{"formula": "orthorhombic Ge2NbTaZr2", "sg": "#71", "case": "-3% biaxial strain in the (001) plane", "xc": "DFT-r2SCAN", "average volume per atom [Å³/atom]": 17.8}
{"formula": "trigonal Cu3Te2", "sg": "#164", "xc": "r2SCAN+D4", "average volume per atom [Å³/atom]": 19.2}
{"formula": "In4N2PAs", "sg": "P3m1", "xc": "DFT-PBEsol", "average volume per atom [Å³/atom]": 20.6}
{"formula": "AgGeSb", "sg": "P213", "xc": "DFT-HSE06", "remark": "doubtful: this method may have relaxed the cell to another structure than the given one", "average volume per atom [Å³/atom]": 23.6}